crystal, functional, remark, result
cyclo[C(CHCH)CHCHCHCH](ads) + O(ads) → cyclo[C(CHC)CHCHCHCH](ads) + OH(ads) on Ru(0001), harmonic transition-state theory on r2SCAN+rVV10//rev-vdW-DF2, the same calculation in rev-vdW-DF2 missed its lab check on barriers, "200 °C forward rate constant per site at unit coverages, log10(k/s⁻¹) -2.1; 300 °C forward rate constant per site at unit coverages, log10(k/s⁻¹) 0.7; 400 °C forward rate constant per site at unit coverages, log10(k/s⁻¹) 2.6; log10 of the site-normalized backward rate constant in s⁻¹ at unit coverages, 300 °C 4.6"
the reaction SiH2* → SiH* + H* on Mo(111), harmonic transition-state theory on RPBE//rev-vdW-DF2, -, "log10(k1/s⁻¹), forward step, T = 200 °C 12.1; log10(k1/s⁻¹), forward step, T = 300 °C 12.3; log10(k1/s⁻¹), forward step, T = 400 °C 12.5; log10 of the site-normalized backward rate constant in s⁻¹ at unit coverages, 300 °C 8.9"